First-principles data

crystal  system  method  distance between the germanium and bromine atoms [angstrom]
gaseous GeBr  name: bromogermylidyne radical  ωB97X-D3(BJ)  2.313